Formula  Space group  Case  Theory  Adsorption energy of CO by r2SCAN [eV]  Adsorption energy of C by r2SCAN [eV]  Adsorption energy of C less that of CO by r2SCAN [eV]
Cu₆Au₃Be₂Zn₄  I4/mmm  (001) surface plane  r2SCAN  -0.48  3.67  4.15